r2SCAN predicts that gallium in place of an ruthenium atom in amorphous Ru50Zr50 (sample mean, one value per site) (remark: not checked against measurements; a learned potential made the glass) has a substitutional energy with respect to bulk gallium and bulk ruthenium of -0.63 eV.

one-shot HSE06 on r2SCAN+rVV10 orbitals and geometries predicts that a free-standing (001) film of 2 cation layers cut from tetragonal (P42/nmc) Hf0.5Zr0.5O2 (indexed on a 3.6 × 3.6 × 5.2 Å cell, Hf and Zr in alternate planes, with 2 H2O taken up on each face per 26 Å² cell) (remark: the same calculation in r2SCAN+rVV10 missed its lab check; it may have no barrier to the lower form; the bare film was held to its symmetry; only metastable) has a ΔE_ads per H2O vs. the bare slab (exothermic if negative) of -0.834 eV.